DFT results

Within r2SCAN+U, Cs4KBaNi6O12 (P-1) (temperature: 300) (remark: without scattering by spins) is found to have a lattice thermal conductivity along the most conductive direction at room temperature (BTE, r2SCAN+U) of 3.49 W/(m·K), a κ_l,avg (300 K, isotopically pure, BTE, r²SCAN+U) of 1.84 W/(m·K), a lattice thermal conductivity along the a axis at room temperature from the Boltzmann transport equation with r2SCAN+U of 1.08 W/(m·K), a lattice thermal conductivity along the b axis at room temperature (BTE, r2SCAN+U) of 0.93 W/(m·K) and a κ_L along c at room temperature (r2SCAN+U, phonon BTE) of 3.49 W/(m·K).